Simulation summary

## Ga2BaSiTe6 (I222)
r²SCAN+rVV10 results
energy above the lowest-energy combination of other phases: 43 meV atom⁻¹

## CsVO4H2 (Fdd2)
r2SCAN results
high-frequency dielectric constant ε∞ (r2SCAN): 2.57

## Pb2Ba3CsF11 (Cm)
r2SCAN results
ΔHf: -3.42 eV/atom

## InNi6Ca2 (I41/amd)
r2SCAN results
net spin moment: 0.11 μB/atom

## layered perovskite TiYNaO4 (P-421m)
r²SCAN+rVV10 results
computed VBM–CBM gap: 3.06 eV

## CuPbI3 (P3m1), orbitals: Cu I Pb
r²SCAN+rVV10 results
exfoliation energy normalised by in-plane area: 15.3 meV Å⁻²
monolayer VBM Cu(s) fraction: 0.0 %
Cu d-orbital contribution to the VBM of an isolated layer: 56 %
monolayer VBM I(s) fraction: 0.0 %
I p-projected share of the highest occupied states of the isolated monolayer: 42 %
monolayer VBM Pb(s) fraction: 0.0 %

## AlPbBa3F5 (R-3m)
r2SCAN results
net spin moment: 0.00 μB/atom

## PbFCl-type CaHBr
r2SCAN results
crystallographic density Dx: 3.32 g cm⁻³
energy above the lowest-energy combination of other phases: -36 meV atom⁻¹
crystal binding energy relative to isolated atoms: 3.45 eV/atom
expt.: density 3.38 g/cm³ (PbClF type, 298 K)

## Os(0001) at −2% strain, 230 °C, 10000 Pa
VASP (RPBE) results
minimum site-exchange energy with the second layer: 0.00 eV
forward barrier of the O + H step: 1.43 eV
barrier to reaction between OH and H: 0.90 eV
log₁₀ of the cleaning time t_clean in s: 1.73

## NdNi2As2 (I4/mmm)
r2SCAN results
equilibrium crystal shape (ECS) elongation: 1
particle flatness (Wulff model): 1.65
relative area of the most exposed facet family in the Wulff construction: 90 %
Wulff-averaged surface energy: 0.75 J/m^2
energy of formation of a 5 nm nanocrystal: -0.753 eV/atom
Wulff shape sphericity Ψ: 0.83

## (10-11)-oriented Rh3LaB2 surface (P6/mmm)
r2SCAN results
surface formation energy: 1.48 J/m^2

## BiAc2As (P4/mmm)
r2SCAN results
ΔHf: -1.47 eV/atom